Calculated properties

Q: What does hybrid DFT (HSE06) give for cubic Ca6AlSnO2 (space group #225) (remark: doubtful: it includes the strain energy of another functional's geometry)?
A: The ΔEf is -1.47 eV atom⁻¹.

Q: What does MACE-MPA-0 (machine-learned potential) give for tetragonal HfMn2Cu3 (space group #123)?
A: The ΔEf is 0.08 eV atom⁻¹.

Q: What does MACE-MPA-0 (machine-learned potential) give for orthorhombic Ca4GaTaO8 (space group #65)?
A: The ΔEf is -2.90 eV atom⁻¹.

Task: estimate the DFT (PBEsol) result for tetragonal CuZnHgBSe4 (space group #82).
Answer: ΔEf -0.27 eV atom⁻¹

Q: What does DFT (PBEsol) give for monoclinic NiGe2P3 (space group #8)?
A: The ΔEf is -0.16 eV atom⁻¹.

Q: What does MS0 give for tetragonal LuCrRh6 (space group #123)?
A: The ΔEf is -0.30 eV atom⁻¹.

Q: What does DFT (PBEsol) give for orthorhombic CuCd2GaSe4 (space group #31)?
A: The ΔEf is -0.49 eV atom⁻¹.

Task: estimate the PET-OMat-S+D3(BJ) (machine-learned potential) result for orthorhombic H5NCl2 (space group #44).
Answer: ΔEf -0.76 eV atom⁻¹

Q: What does vdW-DF-C09 give for tetragonal La5TlSe4 (space group #87) (remark: doubtful: it includes the strain energy of another functional's geometry)?
A: The ΔEf is -1.71 eV atom⁻¹.

Q: What does PET-MAD-S 1.6 (machine-learned potential) give for trigonal Al3Ga3P2As4 (space group #156)?
A: The ΔEf is -0.55 eV atom⁻¹.

Task: estimate the hybrid DFT (HSE06) result for tetragonal Fe6GaMg (space group #123) (remark: doubtful: it relaxed to a cell whose proportions differ from the given one's by over 8%).
Answer: ΔEf 0.03 eV atom⁻¹

Q: What does DFT (r2SCAN) give for mitrofanovite Pt3Te4 (remark: doubtful: it includes the strain energy of another functional's geometry)?
A: The ΔEf is -0.41 eV atom⁻¹.